Formula; System; Method; Remark; Proportion of the CBM wavefunction residing on Ta [%]; Conduction-band-edge spin splitting ΔEc (minority − majority) [eV]
α-Ga2O3 (R-3c) with Ta on 6.25% of the Ga sites (2.6×10²¹ cm⁻³); periodic array of neutral dopants, at the undoped r2SCAN lattice, no spin-orbit coupling; LAK on r²SCAN geometries; "not checked against measurements; dopant states pin the Fermi level, so the carrier count is an estimate"; 1.2; 0.056